GaZn3Ti2 (Pmm2), in the unit cell of Zr2Zn3Ga
functional: DFT-r2SCAN
mean distance to the nearest neighbour: 2.610 Å
mean distance from the Ti site to its 14 nearest neighbours: 2.991 Å

Al3In2As2Sb3 (R3m), (0001)-plane biaxial strain: -4.5%, cell clamped out of plane
functional: DFT-HSE06
mean distance to the nearest neighbour: 2.543 Å
shortest distance from In to its first shell of neighbours: 2.570 Å
longest distance from In to its first shell of neighbours: 2.765 Å

AlGaScN3 (P3m1), uniaxial ε_[1-100] = +1%, ε_⊥ = 0
functional: DFT-r2SCAN
mean distance to the nearest neighbour: 2.113 Å
shortest distance from Sc to its first shell of neighbours: 2.198 Å
longest distance from Sc to its first shell of neighbours: 2.207 Å

Ca3Sr3GeO8 (C2/m), (001)-plane biaxial strain: +3%, cell clamped out of plane
functional: DFT-r2SCAN
mean distance to the nearest neighbour: 2.249 Å
shortest distance from Ca to its first shell of neighbours: 2.442 Å
longest distance from Ca to its first shell of neighbours: 2.538 Å

magnesium hexafluorotitanate (Fm-3m), in the unit cell of MgHfF6
functional: DFT-HSE06
mean distance to the nearest neighbour: 1.916 Å
mean distance from the Ti site to its 6 nearest neighbours: 1.892 Å

MgZnHgO3 (P2/m), +2% uniaxial strain along [001], other dimensions held
functional: DFT-r2SCAN
mean distance to the nearest neighbour: 2.063 Å

HgPdYGe2 (I-4m2), in the unit cell of YPdZnGe2
functional: DFT-r2SCAN
mean distance to the nearest neighbour: 2.569 Å
mean distance from the Hg site to its 4 nearest neighbours: 2.552 Å

Ga8PAs5Sb2 (R3m), in the unit cell of Al8PAs5Sb2
functional: DFT-r2SCAN
mean distance to the nearest neighbour: 2.467 Å
mean distance from the Ga site to its 4 nearest neighbours: 2.504 Å

NiGdAs (P63/mmc), in the unit cell of LaNiAs
functional: DFT-PBEsol
mean distance to the nearest neighbour: 2.627 Å
mean distance from the Gd site to its 12 nearest neighbours: 3.126 Å

Cd3HgS3Se (R3m), in the unit cell of HgZn3S3Se
functional: DFT-HSE06
mean distance to the nearest neighbour: 2.419 Å
mean distance from the Cd site to its 4 nearest neighbours: 2.429 Å

Pr2Sn2O5S2 (I4/mmm), on the lattice of Pr2Ti2O5S2
functional: DFT-PBEsol
mean distance to the nearest neighbour: 2.174 Å
mean distance from the Sn site to its 5 nearest neighbours: 1.972 Å

Ga3PdSr (I4mm), in the unit cell of SrPdAl3
functional: DFT-r2SCAN
mean distance to the nearest neighbour: 2.710 Å
mean distance from the Ga site to its first shell of neighbours: 2.809 Å

HfBaLi2O4 (I-42m), in the unit cell of Li2BaTiO4
functional: DFT-HSE06
mean distance to the nearest neighbour: 2.051 Å
mean distance from the Hf site to its 4 nearest neighbours: 1.948 Å

MgZn4S3Te2 (Imm2), +2% uniaxial strain along [100], other dimensions held
functional: DFT-r2SCAN
mean distance to the nearest neighbour: 2.451 Å
shortest distance from Te to its first shell of neighbours: 2.607 Å
longest distance from Te to its first shell of neighbours: 2.751 Å

NbBaP2O8 (C2/m), uniaxial ε_[100] = +2.25%, ε_⊥ = 0
functional: DFT-r2SCAN
mean distance to the nearest neighbour: 1.675 Å
shortest distance from P to its first shell of neighbours: 1.509 Å
longest distance from P to its first shell of neighbours: 1.552 Å

Al2GaScN4 (Pmm2), (001)-plane biaxial strain: +2%, cell clamped out of plane
functional: DFT-r2SCAN
mean distance to the nearest neighbour: 1.959 Å
shortest distance from Al to its first shell of neighbours: 1.935 Å
longest distance from Al to its first shell of neighbours: 1.943 Å

LaLuNb2O8 (Cm), +2% biaxial strain in the (001) plane, other dimensions held
functional: DFT-r2SCAN
mean distance to the nearest neighbour: 2.008 Å
shortest distance from O to its first shell of neighbours: 1.818 Å
longest distance from O to its first shell of neighbours: 2.403 Å

ordered HgS0.25Se0.75 (R3m), in the unit cell of Cd4SSe3
functional: DFT-r2SCAN
mean distance to the nearest neighbour: 2.613 Å
mean distance from the Hg site to its 4 nearest neighbours: 2.629 Å

HgPSeS2 (C2/m), on the lattice of ZnPSeS2
functional: HSE06+D3
mean distance to the nearest neighbour: 2.163 Å
mean distance from the Hg site to its 6 nearest neighbours: 2.733 Å

Mg2YSbO6 (R3), in the unit cell of YCd2SbO6
functional: DFT-r2SCAN
mean distance to the nearest neighbour: 2.094 Å
mean distance from the Mg site to its 3 nearest neighbours: 2.173 Å

Pt2Mo2Ti3Hf (I4mm), (110)-plane biaxial strain: +2.4%, cell clamped out of plane
functional: DFT-r2SCAN
mean distance to the nearest neighbour: 2.775 Å
shortest distance from Ti to its first shell of neighbours: 2.734 Å
longest distance from Ti to its first shell of neighbours: 3.357 Å

CsHF (C2/m), uniaxial ε_[100] = +1.5%, ε_⊥ = 0
functional: DFT-PBEsol
mean distance to the nearest neighbour: 1.983 Å
shortest distance from H to its first shell of neighbours: 0.773 Å
longest distance from H to its first shell of neighbours: 0.773 Å

Ta2YSi2C (P4/mmm), in the unit cell of YMo2Si2C
functional: DFT-r2SCAN
mean distance to the nearest neighbour: 2.241 Å
mean distance from the Ta site to its 2 nearest neighbours: 2.101 Å

ZrSi2CGe2 (Imm2), +3% biaxial strain in the (100) plane, other dimensions held
functional: DFT-r2SCAN
mean distance to the nearest neighbour: 2.225 Å
shortest distance from Ge to its first shell of neighbours: 2.444 Å
longest distance from Ge to its first shell of neighbours: 2.546 Å